DFT results

ScGaN2 (R-3m) (-1% uniaxial strain along [0001]) was studied in PET-OMat-S+D3(BJ) (machine-learned potential), where its E_strain equals 1.104 meV per atom and its uniaxial stress (+ tensile, − compressive) equals -3.461 GPa.

Within SCAN, zinc blende BN (+2.4% strain applied along the [111] axis) is found to have an E_strain of 9.928 meV per atom and a uniaxial stress (+ tensile, − compressive) of 22.34 GPa.